Calculated properties

At the ωB97M-V/SMD//B3LYP-D4 with no outer waters level, [Co(HO2)(H2O2)(O2)(H2O)3] dissolved in water (octahedral, quintet, ligand bound by 2 O and 1 OH, protonated at O ×2 and coordinated O; ligand, in any protonation state: peroxide) (remark: a ligand is largely a radical, so the oxidation state is only formal) shows a spin population on Co of 2.76.